Compound	Symmetry	Case	Functional	Remark	Result
LaRu2As2	I4/mmm	-	HSE06	-	mean density of states in a window of roughly ±0.2 eV centred on EF 0.282 states/eV per atom
Bi2PS	R-3m	-	optB88-vdW	-	mean density of states in a window of roughly ±0.2 eV centred on EF 0.509 states/eV per atom; Fermi velocity averaged over the Fermi surface 8.264 10⁵ m/s
ReAgF6	R-3	-	OFR2	-	mean density of states in a window of roughly ±0.2 eV centred on EF 0.879 states/eV per atom; DOS spin polarization near EF 100 %; maximum local spin moment 1.661 μ_B
CrSnO2	P6_3/mmc	(11-20) in-plane biaxial strain of +1.5%	r2SCAN+rVV10	-	mean density of states in a window of roughly ±0.2 eV centred on EF 0.100 states/eV per atom; DOS spin polarization near EF 5.12 %; maximum local spin moment 2.627 μ_B; ΔE vs. the undeformed cell 5.046 meV atom⁻¹; average in-plane stress (tensile positive) 4.261 GPa
Ba3Ca	Fm-3m	-	rMS-RPBEl	-	mean density of states in a window of roughly ±0.2 eV centred on EF 1.719 states/eV per atom; Fermi velocity averaged over the Fermi surface 2.194 10⁵ m/s
CaIr2SiSn	I4mm	-	r²SCAN	-	mean density of states in a window of roughly ±0.2 eV centred on EF 0.271 states/eV per atom
Hf3VC2Si2	P3m1	-	PBEsol	-	mean density of states in a window of roughly ±0.2 eV centred on EF 0.480 states/eV per atom; DOS spin polarization near EF 0.21 %; shear modulus (VRH average) 113.8 GPa; E_VRH 282.0 GPa; elastic stiffness coefficient c11 294.8 GPa; elastic stiffness coefficient c12 103.1 GPa
MgPbSi2Sb4	I-4	-	TASK	-	mean density of states in a window of roughly ±0.2 eV centred on EF 0.061 states/eV per atom
Sr2ZnAl	R3m	-	vdW-DF2	-	mean density of states in a window of roughly ±0.2 eV centred on EF 1.068 states/eV per atom; Fermi velocity averaged over the Fermi surface 3.057 10⁵ m/s
Mg2YAs2	P-3m1	-	HSE06	-	mean density of states in a window of roughly ±0.2 eV centred on EF 0.294 states/eV per atom; shear modulus (VRH average) 40.72 GPa; E_VRH 102.2 GPa; elastic stiffness coefficient c11 117.0 GPa; elastic stiffness coefficient c12 46.98 GPa; elastic stiffness coefficient c13 46.63 GPa
TiAu2	I4/mmm	(100) in-plane biaxial strain of +1.2%	AM05	-	mean density of states in a window of roughly ±0.2 eV centred on EF 0.709 states/eV per atom; Fermi velocity averaged over the Fermi surface 1.987 10⁵ m/s; DOS spin polarization near EF 19.39 %; maximum local spin moment 0.237 μ_B
cubic NbC	-	sheared by +1.8% between the [110] and [001] axes	LDA (VWN)	-	mean density of states in a window of roughly ±0.2 eV centred on EF 0.371 states/eV per atom; Fermi velocity averaged over the Fermi surface 7.937 10⁵ m/s
Fe3Co4Ge2	P-3m1	-	HISS	-	mean density of states in a window of roughly ±0.2 eV centred on EF 0.178 states/eV per atom; DOS spin polarization near EF -6.77 %; maximum local spin moment 3.400 μ_B
LaAuSi	P6_3mc	-	rSCAN	doubtful	mean density of states in a window of roughly ±0.2 eV centred on EF 0.442 states/eV per atom
CaIrP	P-6m2	-	HSE12s	-	mean density of states in a window of roughly ±0.2 eV centred on EF 0.522 states/eV per atom; Fermi velocity averaged over the Fermi surface 5.942 10⁵ m/s
SrYAl2	Amm2	-	HSE06	doubtful: it relaxed to a cell whose proportions differ from the given one's by over 8%	mean density of states in a window of roughly ±0.2 eV centred on EF 0.518 states/eV per atom; Fermi velocity averaged over the Fermi surface 3.377 10⁵ m/s; shear modulus (VRH average) 27.27 GPa; E_VRH 66.90 GPa; Voigt-Reuss-Hill Poisson ratio ν_VRH 0.227; polycrystalline longitudinal elastic wave velocity vl 4.860 km s⁻¹
Ti2AlN	P6_3/mmc	-	HSE12s	-	mean density of states in a window of roughly ±0.2 eV centred on EF 0.368 states/eV per atom
Ti2Al3	P4/m	-	AM05	-	mean density of states in a window of roughly ±0.2 eV centred on EF 0.616 states/eV per atom
InB3As2SbP	Pm	-	r2SCAN+rVV10	-	mean density of states in a window of roughly ±0.2 eV centred on EF 0.210 states/eV per atom
Mg4Al	Immm	-	WC	-	mean density of states in a window of roughly ±0.2 eV centred on EF 0.401 states/eV per atom
CaNiLiGa	R3m	-	HSE06	-	mean density of states in a window of roughly ±0.2 eV centred on EF 0.530 states/eV per atom; shear modulus (VRH average) 21.15 GPa; E_VRH 55.19 GPa; elastic stiffness coefficient c11 100.4 GPa; elastic stiffness coefficient c12 51.76 GPa; elastic stiffness coefficient c13 26.23 GPa
La2Rh3Ni	R-3m	-	r²SCAN	-	mean density of states in a window of roughly ±0.2 eV centred on EF 0.539 states/eV per atom; intraband plasma frequency ωp (isotropic average) 3.346 eV; intraband plasma energy for polarisation parallel to the basal plane 3.418 eV; ħω_p,c 3.197 eV; product of resistivity and electron mean free path, averaged over directions 18.01 10⁻¹⁶ Ω m²; in-plane ρλ product 17.55 10⁻¹⁶ Ω m²
Lu3AlC	Pm-3m	fixed Y3AlC cell	PBEsol	-	mean density of states in a window of roughly ±0.2 eV centred on EF 0.194 states/eV per atom
VTi2SiC4	P3m1	-0.5% uniaxial strain along [11-20]	MS-PBEl	-	mean density of states in a window of roughly ±0.2 eV centred on EF 0.285 states/eV per atom